{"compound": "WO3 (tungsten oxide)", "space_group": "Pbcn", "system": "(001)-plane biaxial strain: -3%", "method": "DFT (PBEsol)", "remark": "doubtful", "conduction-band effective mass [m0]": 0.36, "experiment": "unstrained WO3 (P21/c): electron mass = 0.9 m_e (298 K, approximate value)"}
{"compound": "C4H10Cl2N10Zn", "space_group": "C2/c", "system": "under 8 GPa pressure", "method": "r²SCAN+rVV10", "remark": "doubtful", "conduction-band effective mass [m0]": 7.23}
{"compound": "BaAlInPo4", "space_group": "P4222", "method": "r2SCAN meta-GGA", "conduction-band effective mass [m0]": 0.25}
{"compound": "HfPoSe4", "space_group": "P2/m", "method": "HSE06 hybrid DFT", "remark": "doubtful", "conduction-band effective mass [m0]": 0.30}
{"compound": "BeZn2Se2Te", "space_group": "P3m1", "method": "r2SCAN meta-GGA", "conduction-band effective mass [m0]": 0.16}
{"compound": "Al2SeSCl2", "space_group": "Pm", "system": "ε_[010] = -2.4%, uniaxial", "method": "DFT-LDA", "conduction-band effective mass [m0]": 0.46}
{"compound": "KAlTe2 (potassium aluminum telluride)", "space_group": "Immm", "method": "AM05", "conduction-band effective mass [m0]": 0.47}
{"compound": "HfO2", "space_group": "Pca21", "system": "-1.5% uniaxial strain along [001]", "method": "mBJ", "conduction-band effective mass [m0]": 2.20}